Computed values

| formula | space group | case | theory | remark | substitution energy [eV] |
|---|---|---|---|---|---|
| MgCdZn2Se4 | Cm | As substituting for Se (next to 1 Cd, 1 Mg and 2 Zn), 1 in 16 | PBEsol | doubtful: it relaxed to a cell whose proportions differ from the given one's by over 8% | 2.28 |
| ordered MgSiP1.5As0.5 | C2 | Te_As defect, 1/8 substitution | PBEsol | - | 0.90 |
| Ag4La3Ba | P4/mmm | Mg_Ag defect, 1/16 substitution | r2SCAN | - | 0.39 |
| Hf2PdNi3Al2 | P-4m2 | Mn substituting for Ni (site 2 of 3), 1 in 12 | r2SCAN | - | 0.97 |
| ringwoodite (magnesium orthosilicate) | - | Pb_Mg defect, 1/8 substitution | PBEsol | - | 6.51 |
| double perovskite calcium orthotellurate | - | P_O defect (site 2 of 3), 1/24 substitution | r2SCAN | - | 6.73 |
| Mg2Ir5GaB2 | P4/mbm | Co substituting for Ir (4-fold site), 1 in 20 | SevenNet-0 (machine-learned potential) | - | 0.12 |
| Cu3Zn | I4/mmm | Au substituting for Cu (site 2 of 2), 1 in 24 | SCAN+rVV10 | doubtful: it includes the strain energy of another functional's geometry | -0.25 |
| SnHfSrRaO6 | F-43m | Ba_Ra defect, 1/4 substitution | r2SCAN | - | -0.55 |
| CoIr2Nb | P4/mmm | Mn_Co defect, 1/8 substitution | PBEsol | doubtful: the cells may be in different spin or electronic states, so their differences needn't come from the stated change | 0.19 |
| Be3ZnTe4 | P-43m | Ga substituting for Be, 1 in 12 | PBEsol | - | 1.25 |
| V2Nb2C3 | R3m | W_Nb defect (6-fold site), 1/8 substitution | r2SCAN | - | 1.22 |
| Pb6S5Se | Pmmm | Sb_S defect (site 3 of 3), 1/10 substitution | r2SCAN | - | 2.20 |
| Bi2AuZr6 | P31m | Nb_Zr defect (11-fold site), 1/18 substitution | r2SCAN+SOC | doubtful: it includes the strain energy of another functional's geometry | 1.22 |
| Ca2NiSn2 | C2/m | Al substituting for Sn (9-fold site), 1 in 12 | vdW-DF-cx | doubtful: it includes the strain energy of another functional's geometry | 0.98 |
| ordered PbS0.125Se0.75Te0.125 | Cmmm | Sb_Se defect (site 2 of 2), 1/12 substitution | r2SCAN | - | 2.00 |
| Sc7Te | Cmcm | I_Te defect, 1/4 substitution | PBEsol | doubtful: it relaxed to a cell whose proportions differ from the given one's by over 8% | 0.78 |
| HMnOCl | Cmc21 | Fe_Mn defect, 1/8 substitution | PBEsol | - | 1.19 |
| ordered GaP0.25As0.5Sb0.25 | Pm | Ge_As defect (site 1 of 2), 1/8 substitution | r2SCAN | doubtful | 1.11 |
| GaAu3Mg4 | P4/mmm | Sn_Ga defect, 1/4 substitution | PBEsol | doubtful | 0.10 |
| Sc2S3 | Fddd | Ni substituting for Sc (site 2 of 2), 1 in 16 | HSE06 | - | 5.52 |
| GaMn3Hf2 | P63/mmc | Pb_Ga defect, 1/6 substitution | optB88-vdW | doubtful: it includes the strain energy of another functional's geometry | 2.71 |
| CuPtBa | P-6m2 | Sr_Ba defect, 1/8 substitution | r2SCAN | - | -0.04 |
| Sr3MoO6 | R-3 | Sc substituting for Sr, 1 in 12 | r2SCAN+D3(BJ)-ATM | doubtful: it includes the strain energy of another functional's geometry | -0.65 |